DFT results

Task: estimate the RPBE//rev-vdW-DF2 result for the reaction Ru(C2H5)Cp(CO)2* → Ru(C2H4)Cp(CO)2* + H* on Ru(0001) precovered with 1.3 (Cp) per nm² (slab cell with a surface area of 1.59 nm²).
Answer: Ea from the adsorbed reactant 1.08 eV, ETS relative to the gas-phase reactant 0.88 eV and ΔΔE_TS (covered − clean, each vs. gas phase) 0.24 eV

Q: What does RPBE//rev-vdW-DF2 give for the reaction cyclo[C(CH2CH3)CH2CHCHCHCH]* → PhEt* + H* on Mo(111) (PhEt: ethylbenzene)?
A: The Ea from the adsorbed reactant is 0.49 eV.

Task: estimate the optB88-vdW//rev-vdW-DF2 result for the reaction Al(acac)(CH3)* → Al(acac)* + CH3* on Rh(111) (acac: acetylacetonate) (remark: the same calculation in rev-vdW-DF2 missed its lab check).
Answer: Ea from the adsorbed reactant 0.69 eV

Q: What does rev-vdW-DF2 give for the dissociation of adsorbed CH₂CH into adsorbed CH₂C and H on Ir(111) (remark: this method missed its lab check)?
A: The Ea from the adsorbed reactant is 0.17 eV.

Task: estimate the RPBE//rev-vdW-DF2 result for the elementary step BH₂N(C(CH₃)(NCH₃))(CH₃)* → BH₂* + Me-amd* on the (111) surface of nickel (Me-amd: N,N'-dimethylacetamidinate).
Answer: Ea from the adsorbed reactant 0.82 eV and ETS relative to the gas-phase reactant 0.31 eV

Q: What does optB88-vdW//rev-vdW-DF2 give for CHNH₂_ads → CNH₂_ads + H_ads on silicon-terminated TaSi₂(101̄2) (remark: the same calculation in rev-vdW-DF2 missed its lab check; the surface itself rearranges)?
A: The Ea from the adsorbed reactant is 0.96 eV.

Q: What does optB88-vdW//rev-vdW-DF2 give for loss of one F atom from adsorbed SiF₂CH₃ to the surface, forming SiFCH₃* and F*, on Si-terminated TiSi₂ (C54) (111) (remark: the same calculation in rev-vdW-DF2 missed its lab check)?
A: The Ea from the adsorbed reactant is 0.36 eV.

Q: What does optB88-vdW//rev-vdW-DF2 give for the surface reaction NO(ads) → N(ads) + O(ads) on Co/Si-terminated CoSi₂(110) (remark: the same calculation in rev-vdW-DF2 missed its lab check)?
A: The Ea from the adsorbed reactant is 0.07 eV.